{"compound": "Cu2HgGeSe3Te", "space_group": "Cm", "method": "HSE06", "density of electronic states g(E) within roughly 0.4 eV on either side of the Fermi level [states/eV per atom]": 0.027}